DFT results

| crystal | space group | functional | Drude plasma frequency [eV] | rms band velocity at the Fermi level [×10⁵ m/s] | resistivity–mean free path product (ρλ) [×10⁻¹⁶ Ω m²] | lowest plasma frequency ω<sub>p</sub> [eV] | largest principal value of ω<sub>p</sub> [eV] | resistivity scaling figure of merit ρλ for the best axis [×10⁻¹⁶ Ω m²] |
|---|---|---|---|---|---|---|---|---|
| Y<sub>3</sub>Pt<sub>7</sub>Ag<sub>2</sub> | R-3m | DFT-r2SCAN | 2.94 | 3.32 | 20.1 | 2.77 | 3.03 | 19.0 |
| Ca2YCu9 | R-3m | DFT-r2SCAN | 4.13 | 4.42 | 14.9 | 3.94 | 4.47 | 13.2 |